compound  symmetry  case  functional  remark  result
tetragonal LaLi4Sb3O8  I4mm, tetragonal  -  hybrid DFT (HSE06)  doubtful: the cell and its end members may not have kept one structure  ΔE_mix vs. P4/nmm LiLaO2 and P4/nmm LiSbO2 24.00 meV per atom
monoclinic HgCd4S2TeSe2  Cm, monoclinic  -  Stillinger-Weber (force field)  -  vt (polycrystal) 2.174 km/s; Debye temperature (elastic) 238.2 K
hexagonal PdY2As2(10-10)  P6_3mc, hexagonal  14.7 Å thick layer  hybrid DFT (HSE06)  doubtful: it includes the strain energy of another functional's geometry  surface energy σ 1.59 J/m2
cubic Sc3MgN  Pm-3m, cubic  neutral vacant Mg site, vs. pure elements, 35 atoms/cell  MACE-MPA-0 (machine-learned potential)  -  defect formation enthalpy ΔHf 2.05 eV
body-centered tetragonal indium metal  -  Ga on a lattice site, sublattice concentration 1/32  DFT (r2SCAN)  -  average of the 12 shortest interatomic distances from the doping site 3.282 Å; change in cell volume per atom -0.907 %
MgLaInSiO6  I-4  -  MACE-MPA-0 (machine-learned potential)  doubtful: the cell and its end members may not have kept one structure  ΔE_mix vs. I4/m MgLa2SiO6 and I4/m MgIn2SiO6 14.46 meV per atom
cubic PtMgLiSb  F-43m, cubic  neutral antisite Mg on the Li sublattice, supercell of 32 atoms  vdW-DF  -  DOS within ~0.4 eV of EF 0.237 states/eV per atom
Sr6Al3GaAs8  P1  -  hybrid DFT (HSE06)  -  ΔE_mix vs. C2/c Sr3Ga2As4 and C2/c Sr3Al2As4 0.141 meV per atom